Computed values

DFT (r2SCAN) predicts that a selenium-on-carbon substitution in CMg2 (space group Fm-3m) (1 in 16) (remark: doubtful: the moment doesn't fit the electron count, so bands are partly filled on this k-mesh) has a net magnetic moment of the simulation cell (spin only) of 0.816 μ_B and a maximum spin magnetic moment on a single atom of 0.006 μ_B.
DFT-PBEsol gives Cl substituting for O (next to 1 Nb) in Mg3Nb2O8 (space group C2/m) (1 in 16) a net magnetic moment of the simulation cell (spin only) of 1 μ_B.
r²SCAN+rVV10 predicts that a cobalt-on-copper substitution (site 6 of 6) in Cu11Sb3 (space group Pm) (1 in 22) (remark: doubtful) has a net magnetic moment of the simulation cell (spin only) of 1.89 μ_B.
r²SCAN+rVV10 gives an indium-on-lead substitution (5-fold site) in CdPb3S4 (space group Imm2) (1 in 9) (remark: doubtful: the moment doesn't fit the electron count, so bands are partly filled on this k-mesh) a net magnetic moment of the simulation cell (spin only) of 0.852 μ_B and a maximum spin magnetic moment on a single atom of 0.177 μ_B.
BEEF-vdW predicts that a manganese-on-gallium substitution (3-fold site) in FeGa3 (space group P4_2/mnm) (1 in 24) has a net magnetic moment of the simulation cell (spin only) of 4 μ_B and a maximum spin magnetic moment on a single atom of 3.730 μ_B.
BEEF-vdW gives a neutral O interstitial in FeCo3 (space group I4/mmm) (32-atom cell) (remark: doubtful) a net magnetic moment of the simulation cell (spin only) of 57.68 μ_B.
DFT-PBEsol gives a rhenium-on-germanium substitution in pyrite-type GeN2 (space group Pa-3) (1 in 8) (remark: doubtful: the moment doesn't fit the electron count, so bands are partly filled on this k-mesh) a net magnetic moment of the simulation cell (spin only) of 1.873 μ_B and a maximum spin magnetic moment on a single atom of 0.959 μ_B.
DFT (r2SCAN) predicts that a fluorine-on-oxygen substitution in Fe2O3 (space group R-3c) (4.17% F) (remark: doubtful: the cells may be in different spin or electronic states, so their differences needn't come from the stated change) has a net magnetic moment of the simulation cell (spin only) of 79 μ_B.
DFT-PBEsol gives a neutral hydrogen self-interstitial in KMgH9C2O10 (space group P-1) (46-atom cell) a net magnetic moment of the simulation cell (spin only) of 1 μ_B.
DFT-PBEsol gives a tin-on-platinum substitution in MnPt (space group P4/mmm) (1 in 16) a net magnetic moment of the simulation cell (spin only) of 0.000 μ_B.
DFT (r2SCAN) gives a zinc-on-iron substitution in FeLa2LiO6 (space group R-3) (1 in 4) (remark: not the ground state) a net magnetic moment of the simulation cell (spin only) of 12 μ_B and a maximum spin magnetic moment on a single atom of 2.446 μ_B.
DFT (r2SCAN) gives an aluminum-on-silicon substitution in hafnon (HfO4Si) (16.7% Al) a net magnetic moment of the simulation cell (spin only) of 0.919 μ_B and a maximum spin magnetic moment on a single atom of 0.115 μ_B.
TM predicts that a neutral Se vacancy in Mo3VS6Se2 (space group P-6m2) (36-atom cell) (remark: doubtful: the moment doesn't fit the electron count, so bands are partly filled on this k-mesh) has a net magnetic moment of the simulation cell (spin only) of 0.510 μ_B and a maximum spin magnetic moment on a single atom of 0.152 μ_B.
DFT-PBEsol predicts that a cobalt-on-tungsten substitution in BaO4W (space group C2/c) (1 in 4) has a net magnetic moment of the simulation cell (spin only) of 1 μ_B and a maximum spin magnetic moment on a single atom of 0.500 μ_B.
hybrid DFT (HSE06) predicts that the neutral arsenic vacancy (site 2 of 4) in Al2As7Ga6Sb (space group Pmm2) (32-atom cell) (remark: doubtful) has a net magnetic moment of the simulation cell (spin only) of 0.000 μ_B and a maximum spin magnetic moment on a single atom of 0.000 μ_B.
r²SCAN-L predicts that a molybdenum-on-chromium substitution in Cr2MnO8Sr (space group P-3) (1 in 6) (remark: not the ground state) has a net magnetic moment of the simulation cell (spin only) of 15 μ_B and a maximum spin magnetic moment on a single atom of 4.222 μ_B.
mTASK predicts that a lutetium-on-molybdenum substitution in rocksaline MgMoN2 (1 in 8) (remark: doubtful) has a net magnetic moment of the simulation cell (spin only) of 0.460 μ_B and a maximum spin magnetic moment on a single atom of 0.121 μ_B.
N12 predicts that Pb substituting for In in InAl5As3Sb3 (space group P3m1) (1 in 4) (remark: doubtful: the moment doesn't fit the electron count, so bands are partly filled on this k-mesh) has a net magnetic moment of the simulation cell (spin only) of 0.556 μ_B and a maximum spin magnetic moment on a single atom of 0.061 μ_B.
DFT (LDA) gives a manganese-on-tungsten substitution in cubic O3W (1 in 8) (remark: doubtful: the moment doesn't fit the electron count, so bands are partly filled on this k-mesh) a net magnetic moment of the simulation cell (spin only) of 0.827 μ_B and a maximum spin magnetic moment on a single atom of 0.456 μ_B.
DFT-PBEsol gives gold on a lattice site in 2H-Si (1 in 48) (remark: doubtful) a net magnetic moment of the simulation cell (spin only) of 0.206 μ_B and a maximum spin magnetic moment on a single atom of 0.016 μ_B.
DFT (r2SCAN) gives a germanium-on-bismuth substitution in BiNa3 (space group P-3c1) (1 in 6) a net magnetic moment of the simulation cell (spin only) of 1 μ_B.
r²SCAN+rVV10 gives a silicon-on-bismuth substitution in AlBi2O6Sc (space group P2_1/c) (1 in 8) a net magnetic moment of the simulation cell (spin only) of 1 μ_B.
rVV10 predicts that a chlorine-on-selenium substitution (site 3 of 7) in ordered GaTe0.125Se0.875 (space group P1) (1 in 14) (remark: doubtful) has a net magnetic moment of the simulation cell (spin only) of 0.104 μ_B and a maximum spin magnetic moment on a single atom of 0.011 μ_B.
r²SCAN+D3(BJ)-ATM predicts that a phosphorus-on-oxygen substitution (site 3 of 3) in brownmillerite Al2Ca2O5 (1 in 20) has a net magnetic moment of the simulation cell (spin only) of 1 μ_B and a maximum spin magnetic moment on a single atom of 0.381 μ_B.
DFT (LDA) predicts that neutral interstitial hydrogen in CdMgSSe (space group P3m1) (48-atom cell) (remark: doubtful: the moment doesn't fit the electron count, so bands are partly filled on this k-mesh) has a net magnetic moment of the simulation cell (spin only) of 0.582 μ_B and a maximum spin magnetic moment on a single atom of 0.068 μ_B.
DFT (r2SCAN) gives the neutral arsenic vacancy (site 3 of 4) in AlAs4Ga7P4 (space group R3m) (48-atom cell) (remark: doubtful) a net magnetic moment of the simulation cell (spin only) of 1 μ_B.
rVV10 gives neutral antisite tellurium on the gallium sublattice (site 6 of 8) in Ga8S2Se5Te (space group P1) (32-atom cell) (remark: doubtful) a net magnetic moment of the simulation cell (spin only) of 0.335 μ_B and a maximum spin magnetic moment on a single atom of 0.099 μ_B.
BLYP predicts that a magnesium-on-aluminum substitution (site 2 of 3) in Al6InN7 (space group Imm2) (16.7% Mg) has a net magnetic moment of the simulation cell (spin only) of 0.993 μ_B and a maximum spin magnetic moment on a single atom of 0.383 μ_B.
DFT (r2SCAN) predicts that neutral antisite scandium on the nickel sublattice in AlNiO4Sc (space group Imma) (28-atom cell) (remark: not the ground state) has a net magnetic moment of the simulation cell (spin only) of 5 μ_B and a maximum spin magnetic moment on a single atom of 1.627 μ_B.
DFT-PBEsol predicts that a bismuth-on-zirconium substitution in F4Zr (space group I4_1/amd) (1 in 8) has a net magnetic moment of the simulation cell (spin only) of 1 μ_B and a maximum spin magnetic moment on a single atom of 0.182 μ_B.
r²SCAN+D3(BJ) predicts that a tellurium-on-antimony substitution in Rb2Sb2Sn (space group C2/c) (1 in 12) has a net magnetic moment of the simulation cell (spin only) of 1 μ_B and a maximum spin magnetic moment on a single atom of 0.094 μ_B.
optB88-vdW+U gives a germanium-on-aluminum substitution in titanite-type AlCaFO4Si (1 in 6) a net magnetic moment of the simulation cell (spin only) of 0.999 μ_B and a maximum spin magnetic moment on a single atom of 0.370 μ_B.